Calculations on the recoil ejection of HfCl from the surface of hydroxylated monoclinic HfO2(001), with 7.6 bridging OH per nm², then modified (OH replaced by Cl: 1.9 per nm²) (kick along the outward normal to the group HfCl as a whole, which has 5 Hf-O bonds to the surface and whose Hf lies 2.25 Å below the highest atom, 1.06 nm² cell at 0 K) with r²SCAN yield a mean hafnium-oxygen bond length to the surface before the kick of 2.09 Å, a d_Hf–Cl (intragroup, before kick) of 2.51 Å, a group Bader charge q_Bader before recoil of 1.88 e, a pre-recoil Bader charge QB of the Hf that receives the kick of 2.58 e and an average Bader charge on the bonded O neighbours prior to recoil of -1.30 e.